Calculated properties

r²SCAN gives SrY5In6 [Immm] an ε_1 at 633 nm of -0.77 and an absorptive part ε_2 of the complex permittivity for 633 nm light of 26.
r²SCAN gives Nb4GeB2As [#187] an ε_1 at 633 nm of 5.9 and an absorptive part ε_2 of the complex permittivity for 633 nm light of 20.
r²SCAN gives LaCuGaAl [#160] an ε_1 at 633 nm of 2.6 and an absorptive part ε_2 of the complex permittivity for 633 nm light of 16.
r²SCAN predicts that Sr3BO5 [#140] has an ε_1 at 633 nm of 1.8 and an absorptive part ε_2 of the complex permittivity for 633 nm light of 0.52.
r²SCAN predicts that MnFe2B4 [Immm] has an ε_1 at 633 nm of 4.2 and an absorptive part ε_2 of the complex permittivity for 633 nm light of 24.
r²SCAN gives CaCuP2 [#63] an ε_1 at 633 nm of -0.82 and an absorptive part ε_2 of the complex permittivity for 633 nm light of 6.6.
r²SCAN predicts that gamma-TiCu has an ε_1 at 633 nm of 2.8 and an absorptive part ε_2 of the complex permittivity for 633 nm light of 32.
r²SCAN+rVV10 gives TaS5 [#11] an ε_1 at 633 nm of 9.1 and an absorptive part ε_2 of the complex permittivity for 633 nm light of 6.3.
r²SCAN predicts that Ba4Ir3Ag [#6] has an ε_1 at 633 nm of 5.7 and an absorptive part ε_2 of the complex permittivity for 633 nm light of 15.
r²SCAN gives SrMg9Cu3 [#12] an ε_1 at 633 nm of -19 and an absorptive part ε_2 of the complex permittivity for 633 nm light of 14.
r²SCAN gives MgZnIn2 [#166] an ε_1 at 633 nm of -34 and an absorptive part ε_2 of the complex permittivity for 633 nm light of 30.
r²SCAN predicts that Zr5W [#8] has an ε_1 at 633 nm of -2.9 and an absorptive part ε_2 of the complex permittivity for 633 nm light of 19.
r²SCAN gives Nb14IrPt [#65] an ε_1 at 633 nm of -11 and an absorptive part ε_2 of the complex permittivity for 633 nm light of 27.
r²SCAN gives Ba2PtZn3Ga4 [P-4m2] an ε_1 at 633 nm of -8.2 and an absorptive part ε_2 of the complex permittivity for 633 nm light of 17.
r²SCAN predicts that NiCu2P [#160] has an ε_1 at 633 nm of 0.22 and an absorptive part ε_2 of the complex permittivity for 633 nm light of 17.
r²SCAN predicts that YScRuSi2 [#119] has an ε_1 at 633 nm of 3.7 and an absorptive part ε_2 of the complex permittivity for 633 nm light of 24.
r²SCAN gives CoSi4 [#139] an ε_1 at 633 nm of 1.5 and an absorptive part ε_2 of the complex permittivity for 633 nm light of 17.
r²SCAN+rVV10 predicts that Ba2Hg [I4/mmm] has an ε_1 at 633 nm of -6.8 and an absorptive part ε_2 of the complex permittivity for 633 nm light of 9.2.
r²SCAN predicts that V2RuC [R-3m] has an ε_1 at 633 nm of -3.7 and an absorptive part ε_2 of the complex permittivity for 633 nm light of 28.
r²SCAN predicts that HfZr2NbN4 [#10] has an ε_1 at 633 nm of -18 and an absorptive part ε_2 of the complex permittivity for 633 nm light of 5.8.
r²SCAN gives CaLaNi4Si2 [#187] an ε_1 at 633 nm of -2.4 and an absorptive part ε_2 of the complex permittivity for 633 nm light of 11.
r²SCAN predicts that Ca2ZrRh4As3 [#115] has an ε_1 at 633 nm of 7.6 and an absorptive part ε_2 of the complex permittivity for 633 nm light of 17.
r²SCAN predicts that Re2Co21B6 [#225] has an ε_1 at 633 nm of -1.4 and an absorptive part ε_2 of the complex permittivity for 633 nm light of 31.
r²SCAN+rVV10 predicts that Ti2AsSe6 [C2/m] has an ε_1 at 633 nm of 5.0 and an absorptive part ε_2 of the complex permittivity for 633 nm light of 8.6.